rev-vdW-DF2 predicts that Sc5FeAg4 (space group P4/mmm) has a density of states within about 0.2 eV of the Fermi level of 0.867 states/eV per atom.